First-principles data

[r2SCAN] O vacancy with added N near the Al2O3/As-terminated GaAs(001) interface, 1.8 Å into amorphous Al2O3 from interface 1, the upper As-terminated GaAs(001) face against Al2O3 (remark: one site in one model; not checked against measurements): energy required to remove the N atom to a free neutral atom at fixed defect charge -1 = 9.51 eV, N BE w.r.t. isolated atom (Fermi level at GaAs VB maximum, positive = bound) = 8.27 eV, energy cost of removing the bound N as a free atom with EF at mid-gap of GaAs = 8.70 eV, binding energy with respect to free atomic nitrogen for a Fermi level at the GaAs conduction-band edge (positive means favourable) = 9.13 eV